First-principles data

Al3GaN4 in P-43m, neutral nitrogen monovacancy, supercell of 32 atoms by PBEsol => total spin magnetic moment of the cell 1 μ_B, maximum atom-resolved spin moment 0.150 μ_B
Mn3Zn2O8 in P63mc, neutral zinc interstitial, supercell of 26 atoms by PBEsol => total spin magnetic moment of the cell 16 μ_B, maximum atom-resolved spin moment 2.158 μ_B
Sr2H3I in P-3m1, tellurium substituting for iodine, on 1 of 4 sublattice sites by PBE (remark: doubtful) => total spin magnetic moment of the cell 0.334 μ_B, maximum atom-resolved spin moment 0.021 μ_B
wurtzite ZnSe in P63mc, Cu substituting for Zn, under +2% of biaxial strain in the (0001) plane, 8.33% Cu by PBE (remark: doubtful) => total spin magnetic moment of the cell 0.000 μ_B, maximum atom-resolved spin moment 0.000 μ_B
InGa2Al3Te6, Zn substituting for Ga in a sheet, 1 in 6 by PBE (remark: doubtful) => total spin magnetic moment of the cell 0.500 μ_B, maximum atom-resolved spin moment 0.046 μ_B
SnHfS3Se in P3m1, bromine substituting for sulfur (site 2 of 3), on 1 of 12 sublattice sites by PBEsol (remark: doubtful) => total spin magnetic moment of the cell 0.343 μ_B, maximum atom-resolved spin moment 0.056 μ_B
Mg2PbS3O12 in P63/m, neutral hydrogen at an interstitial site, supercell of 36 atoms by PBE => total spin magnetic moment of the cell 1 μ_B, maximum atom-resolved spin moment 0.376 μ_B
Mg3SeTe2 in I-4m2, Mn substituting for Mg (next to 2 Se and 2 Te), 16.7% Mn by optB88-vdW => total spin magnetic moment of the cell 5 μ_B, maximum atom-resolved spin moment 4.418 μ_B
boron phosphide (BP) in Imm2, neutral boron monovacancy, biaxially strained by -1.2% in the (110) plane, cell of 32 atoms by LDA (remark: doubtful: the moment doesn't fit the electron count, so bands are partly filled on this k-mesh) => total spin magnetic moment of the cell 1.514 μ_B, maximum atom-resolved spin moment 0.141 μ_B
In2AlP2As in P3m1, Si substituting for As, 1 in 4 by MS2 (remark: doubtful: the moment doesn't fit the electron count, so bands are partly filled on this k-mesh) => total spin magnetic moment of the cell 0.556 μ_B, maximum atom-resolved spin moment 0.082 μ_B
CaCo2P2 in I4/mmm, neutral P-on-Co antisite, 25-atom cell by PBEsol (remark: doubtful) => total spin magnetic moment of the cell 4 μ_B
MgCdZn2O4 in P3m1, neutral Mg vacancy, 32-atom cell by PBEsol (remark: doubtful: the moment doesn't fit the electron count, so bands are partly filled on this k-mesh) => total spin magnetic moment of the cell 1.751 μ_B, maximum atom-resolved spin moment 0.290 μ_B
stishovite (SiO2) in P42/mnm, Sb substituting for Si, 1 in 8 by PBE (remark: doubtful) => total spin magnetic moment of the cell 0.497 μ_B, maximum atom-resolved spin moment 0.086 μ_B
GeSSe, neutral selenium monovacancy in a sheet, biaxial strain ε_∥ = -1%, cell size 36 atoms by LDA (remark: doubtful) => total spin magnetic moment of the cell 0.000 μ_B
cubic STO, chromium substituting for titanium, on 1 of 8 sublattice sites by LDA+U => total spin magnetic moment of the cell 2 μ_B, maximum atom-resolved spin moment 2.322 μ_B
KO4I in I41/a, sulfur substituting for iodine, on 1 of 4 sublattice sites by r²SCAN => total spin magnetic moment of the cell 1 μ_B, maximum atom-resolved spin moment 0.225 μ_B
Al3GaO6 in R3, nitrogen substituting for oxygen (site 1 of 2), on 1 of 24 sublattice sites by PBEsol => total spin magnetic moment of the cell 1 μ_B, maximum atom-resolved spin moment 0.500 μ_B
Cs5AgSe3 in P31m, neutral Cs vacancy (3-fold site), 27-atom cell by LDA => total spin magnetic moment of the cell 1 μ_B, maximum atom-resolved spin moment 0.116 μ_B
chalcopyrite silver thiogallate in I-42d, neutral silver-on-gallium antisite defect, supercell of 32 atoms by PBE (remark: doubtful) => total spin magnetic moment of the cell 0.381 μ_B, maximum atom-resolved spin moment 0.027 μ_B
Na2KBN2 in I4/mmm, lead substituting for sodium, on 1 of 10 sublattice sites by r²SCAN => total spin magnetic moment of the cell 1 μ_B, maximum atom-resolved spin moment 0.233 μ_B
Al4Se3S in P3m1, cadmium substituting for aluminum (site 2 of 4), on 1 of 16 sublattice sites by LDA (remark: doubtful) => total spin magnetic moment of the cell 0.018 μ_B, maximum atom-resolved spin moment 0.001 μ_B
Be2KBO3F2 in R32, sulfur substituting for fluorine, on 1 of 8 sublattice sites by PBEsol => total spin magnetic moment of the cell 1 μ_B, maximum atom-resolved spin moment 0.410 μ_B
Mn2Na14O9 in P-3, arsenic substituting for oxygen (site 3 of 3), on 1 of 9 sublattice sites by r²SCAN => total spin magnetic moment of the cell 9 μ_B, maximum atom-resolved spin moment 3.997 μ_B
PbGe2SiO8 in C2, nitrogen substituting for oxygen (site 4 of 4), doped with 12.5% nitrogen by PBE => total spin magnetic moment of the cell 1 μ_B, maximum atom-resolved spin moment 0.676 μ_B